formula; space group; case; theory; remark; Q at fixed vacancy concentration [eV]
titanium silicon carbide; No. 194; vacancy-mediated migration of Li, Si-site substitutional–vacancy pair, vacancy also on the Si site; optB86b-vdW on r²SCAN geometries; the same calculation in r2SCAN missed its lab check; 0.90